amorphous SiO2 surface with 1.4 free OH/nm², etch step (*O)3SiF + HF(g) + H2O(g) → (*O)2SiF2 + *OH + H2O(g) (HF breaking the Si-O back bond, with H2O as the proton's relay), reacting Si: initial d(Si-F) = 1.58 Å, d(Si-O) = 1.63, 1.63, 1.65 Å, 1.65 Å bond broken, 1.45 nm² supercell; r²SCAN+rVV10 (remark: one patch of a glass that a learned potential made; one site of one small amorphous model; the surface is metastable, as it has a lower form); vibrational zero-point term in the energy of co-adsorption of both unreacted molecules 0.19 eV